Computed values

a Si vacancy near the HfO2/Si(001) interface (1.6 Å into the Si from interface 2, the lower (001) face of Si against HfO2, at a site bonded to 4 Si) was studied in HSE06 (remark: one site in one model; the defect moves or rebonds away from this site; this method missed its lab check), where its isotropic HFCC (29Si) of the atom with the largest spin population, charge state +1 equals -228.5 MHz.
Within HSE06, an O vacancy with added 2 H near the interface of SiO2 on the polar faces of 4H-SiC (5.0 Å into the amorphous SiO2 from interface 1, the Si face, (0001), of 4H-SiC against SiO2) (remark: one site in one model; the passivant doesn't stay bonded at the defect; this method missed its lab check) is found to have an isotropic HFCC (29Si) of the atom with the largest spin population, charge state +3 of -1167.8 MHz.